Calculated properties

GGA-PBEsol gives Y3CuSiS7 (space group P63) a formation energy of -1.6 eV per atom.
HSE predicts that YMn2Ge2 (space group I4/mmm) (remark: doubtful: it includes the strain energy of another functional's geometry) has a formation energy of -0.3 eV per atom.